DFT results

compound; space group; theory; remark; magnetic moment [μB per atom]
C2N2Cl4; P-1; r2SCAN+D4; -; 0.00
Mn2NiBe3; P6_3/mmc; r²SCAN; -; 0.00
LuTa4B5; Imma; PBE; -; 0.00
BaZnOTe; P3m1; HSEsol; -; 0.00
AgB5S8; Imm2; r²SCAN; -; 0.00
GdNb2Mo3H4; P4/mmm; r²SCAN; -; 0.73
Li2TiVO4; P2/m; r2SCAN+U; -; 0.00
Sr2MgBi2; Cmc21; PBE; -; 0.00
Rb2CuTaSe4; Fddd; r²SCAN; -; 0.00
AcAs; Fm-3m; HSEsol; -; 0.00
Hf2CS MAX phase; P63/mmc; PBE; -; 0.00
Na2PdTe2; C2/m; r2SCAN+rVV10; -; 0.00
Mn2O3 (dimanganese trioxide); Imm2; r2SCAN+U; -; 1.60
Li2CaGe; Pmmn; HSE06; -; 0.00
Rb3TaTe4; Cmc2_1; PBE; -; 0.00
LiAgB2S5; C2221; r²SCAN; -; 0.00
Nb2CoRhB2; Pmc2_1; r²SCAN; -; 0.00
PaO2I; C2/m; r2SCAN+rVV10; -; 0.00
Ti2Ni4Al3; R-3m; PBE; -; 0.00
NaCu3O2; Ibam; r²SCAN; -; 0.00
CaMnSi2; Cmcm; r²SCAN; -; 0.00
Fe2Os(CN)6; P-31m; r²SCAN; -; 0.00
Rb2CoSe2; Ibam; r2SCAN+rVV10; -; 0.00
Au2MnGa; I4/mmm; r²SCAN; -; 0.00
U2Mo; P6/mmm; PBE; -; 0.00
Ba2CdAs2; Ibam; r2SCAN+rVV10; -; 0.00
Ti2NbB6; P6/mmm; PBE; -; 0.00
ScVO3; Cc; r²SCAN; the magnetic order is undecided; 0.00
BiCuOS (bismuth copper oxysulfide); P4/nmm; HSE06; -; 0.00
LaAlSi; I4_1md; r²SCAN; -; 0.00
Na2MnRhP2; P4/nmm; r²SCAN; -; 0.00
KC2N3 (potassium dicyanamide); P-62m; r²SCAN; -; 0.00